First-principles data

Task: estimate the optB88-vdW//rev-vdW-DF2 result for the reaction Ti(CH3CH(CH3)O)(NH3)* → Ti(CH3CH(CH3)OH)(NH2)* on N/Ti-terminated TiN(100) (remark: the same calculation in rev-vdW-DF2 missed its lab check; a reactant or product has no intact minimum).
Answer: activation barrier relative to the adsorbed reactant 1.30 eV